Task: estimate the DFT (r2SCAN) result for KRbHgTe (F-43m).
Answer: enthalpy of formation -0.91 eV per atom

Task: estimate the r²SCAN+rVV10 result for Sr₂H₂O₂ClBr (P3m1) (remark: doubtful: it includes the strain energy of another functional's geometry).
Answer: enthalpy of formation -2.35 eV per atom

Q: What does optB86b-vdW give for MgHg₂Sn₂Se₅ (R3m) (remark: doubtful: it includes the strain energy of another functional's geometry)?
A: The enthalpy of formation is -0.47 eV per atom.

Task: estimate the DFT (LDA) result for TaNbRuCu (P2/m).
Answer: enthalpy of formation -0.04 eV per atom

Q: What does hybrid DFT (HSE06) give for Sr₂AlBiO₆ (I4/m)?
A: The enthalpy of formation is -2.32 eV per atom.

Q: What does HSE06+D3(BJ) give for W2Zr2S7Se (P3m1)?
A: The enthalpy of formation is -1.17 eV per atom.

Q: What does SevenNet-0 (machine-learned potential) give for MgHg₅SSe₅ (Cm)?
A: The enthalpy of formation is -0.32 eV per atom.

Task: estimate the hybrid DFT (HSE06) result for Li2RbPS4 (I-42m) (remark: doubtful: it includes the strain energy of another functional's geometry).
Answer: enthalpy of formation -1.05 eV per atom

Q: What does DFT (PBEsol) give for Sr₂RuAgN (P4/mmm)?
A: The enthalpy of formation is -0.38 eV per atom.

Q: What does PBEsol+D3(BJ) give for GaPSiS (P3m1)?
A: The enthalpy of formation is -0.40 eV per atom.

Q: What does DFT (LDA) give for HfTiSi₂S₈ (I4̄m2) (remark: doubtful: it includes the strain energy of another functional's geometry)?
A: The enthalpy of formation is -1.03 eV per atom.

Q: What does MACE-MPA-0+D3(BJ) (machine-learned potential) give for Ge2Bi2Te3Se3 (Cm)?
A: The enthalpy of formation is -0.25 eV per atom.

Task: estimate the MACE-MPA-0 (machine-learned potential) result for YHf₂Al₆ (P6/mmm).
Answer: enthalpy of formation -0.38 eV per atom

Task: estimate the DFT (LDA) result for Cs₄Au₂SbP (Amm2).
Answer: enthalpy of formation -0.56 eV per atom

Task: estimate the hybrid DFT (HSE06) result for ordered Sn₀.₈₇₅Ge₀.₁₂₅ (I4̄2m).
Answer: enthalpy of formation 0.15 eV per atom

Task: estimate the hybrid DFT (HSE06) result for ZrMoSe₄ (Pmmn) (remark: doubtful: it includes the strain energy of another functional's geometry).
Answer: enthalpy of formation -0.93 eV per atom